Task: estimate the HSE06 hybrid DFT result for wolframite-type scandium orthoniobate (P2/c).
Answer: high-frequency dielectric constant 4.59, real part of the refractive index 2.14, optical anisotropy Δn 0.115, sub-bandgap reflectance 0.132 and optical polarizability 9.08 Å³ per formula unit